Calculated properties

At the HSE06 hybrid DFT level, monoclinic BaZrPbO$_{5}$ (barium zirconium lead oxide) (space group C2/c) (under biaxial strain of +0.5% in the (100) plane) shows a calculated band-gap energy of 2.73 eV. According to DD-RSH-CAM, tetragonal BaCdAsF (space group P4/nmm) (+1.5% uniaxial deformation along [001], cell otherwise fixed) has a calculated band-gap energy of 1.95 eV. At the DSH level, rhombohedral Mg$_{2}$ScVO$_{6}$ (magnesium scandium vanadium oxide) (space group R3) shows a calculated band-gap energy of 4.94 eV. At the HSE06+D3 level, triclinic C$_{4}$H$_{16}$B$_{5}$NO$_{11}$ (space group P1) (under biaxial strain of -0.75% in the (001) plane) shows a calculated band-gap energy of 7.23 eV. At the WC level, tetragonal intermetallic LuPdSn$_{2}$ (space group P4/nmm) shows a calculated band-gap energy of 0.00 eV. At the DFT (PBEsol) level, tetragonal intermetallic CaCo$_{2}$Pb$_{2}$ (space group I4/mmm) shows a calculated band-gap energy of 0.00 eV. According to HISS, monoclinic intermetallic Hf$_{4}$Zn$_{2}$Cd$_{5}$ (space group P2/m) has a calculated band-gap energy of 0.00 eV. According to r2SCAN meta-GGA, tetragonal TiVO$_{4}$ (titanium vanadium oxide) (space group I4$_{1}$md) (uniaxial strain ε = +2% along [100]) has a calculated band-gap energy of 0.00 eV.